First-principles data

According to r2SCAN with the coupling to phonons, Al4 La1 [I4/mmm, No. 139] has a Sommerfeld coefficient γ (r2SCAN, SOC-corrected where applicable) of 9.20 mJ/(mol K²).
At the Eliashberg theory (on r2SCAN's linear response, with PBEsol's spin-orbit correction) level, C3 Mo2 Th2 [C2/m, No. 12] shows a Sommerfeld coefficient γ (r2SCAN, SOC-corrected where applicable) of 5.89 mJ/(mol K²), an anisotropic Migdal–Eliashberg critical temperature T_c (r²SCAN, SOC-corrected where applicable) of 0.0 K, an EPC constant λ of 0.26, a superconducting T_c within the isotropic approximation to Eliashberg theory of 0.0 K, a product λ⟨ω²⟩ of EPC constant and mean square phonon frequency in r2SCAN, with any SOC correction of 430 meV² and an ω_log (r2SCAN, with any SOC correction) of 26.7 meV.
According to r2SCAN with the coupling to phonons, As2 Dy2 Ni1 [P6₃/mmc, No. 194] has a Sommerfeld coefficient γ (r2SCAN, SOC-corrected where applicable) of 3.04 mJ/(mol K²).
At the r2SCAN with the coupling to phonons level, Ga1 S3 Sc4 [I4/mmm, No. 139] shows a Sommerfeld coefficient γ (r2SCAN, SOC-corrected where applicable) of 5.83 mJ/(mol K²).
At the r2SCAN with the coupling to phonons level, Ru1 Si2 Sr1 [P2₁/m, No. 11] shows a Sommerfeld coefficient γ (r2SCAN, SOC-corrected where applicable) of 4.72 mJ/(mol K²).
According to Eliashberg theory (on r2SCAN's linear response, with PBEsol's spin-orbit correction), Ga1 Hf2 [I4/mcm, No. 140] has a Sommerfeld coefficient γ (r2SCAN, SOC-corrected where applicable) of 10.08 mJ/(mol K²), an anisotropic Migdal–Eliashberg critical temperature T_c (r²SCAN, SOC-corrected where applicable) of 1.7 K, an electron-phonon coupling strength from r²SCAN with any correction for spin-orbit interaction of 0.55, a T_c from the isotropic Eliashberg equations using r2SCAN with any SOC correction applied of 1.5 K, a relative spread of the superconducting gap over the Fermi surface (r2SCAN, with any SOC correction) of 52 % and a London magnetic penetration depth of the defect-free crystal (r2SCAN plus any SOC correction) of 60 nm.
According to r2SCAN with the coupling to phonons, Al1 Rh1 Sc2 [Fm3̄m, No. 225] (spin-orbit: if heavy) has a Sommerfeld coefficient γ (r2SCAN, SOC-corrected where applicable) of 6.39 mJ/(mol K²).
At the Eliashberg theory (on r2SCAN's linear response, with PBEsol's spin-orbit correction) level, Lu3 S4 [Cmmm, No. 65] shows a Sommerfeld coefficient γ (r2SCAN, SOC-corrected where applicable) of 4.29 mJ/(mol K²), an anisotropic Migdal–Eliashberg critical temperature T_c (r²SCAN, SOC-corrected where applicable) of 0.1 K, an EPC constant λ of 0.26, a T_c from the isotropic Eliashberg equations using r2SCAN with any SOC correction applied of 0.0 K, a product λ⟨ω²⟩ of EPC constant and mean square phonon frequency in r2SCAN, with any SOC correction of 122 meV² and an ω_log of 16.6 meV.
At the r2SCAN with the coupling to phonons level, Ni2 Si1 Zn3 [Fd3̄m, No. 227] shows a Sommerfeld coefficient γ (r2SCAN, SOC-corrected where applicable) of 5.32 mJ/(mol K²).